Computed values

Formula; Symmetry; System; Functional; Work function [eV]
Ba2 Bi1 In1 (010) surface; Amm2, #38; 10.6 Å slab; PW91; 2.85